First-principles data

When cubic CaPdBi (#216) is calculated with r2SCAN+rVV10, the mean Bader basin volume V_Bader of Ca is 13.9 Å^3, the mean Bader basin volume V_Bader of Pd is 25.6 Å^3 and the mean Bader basin volume V_Bader of Bi is 36.2 Å^3.
We ran r2SCAN+U on orthorhombic Al2CrO5 (#63) and found that its electron effective mass along c is 5.4 m_e, its effective mass of electrons along the crystallographic a axis is 10 m_e and its b-axis electron effective mass is 25 m_e.